We ran ωB97X-D3(BJ) on gaseous Sb(SiH3)⁺ (doublet, cation of: (silyl)antimony) and found that its internuclear separation R(Sb–Si) is 2.557 Å.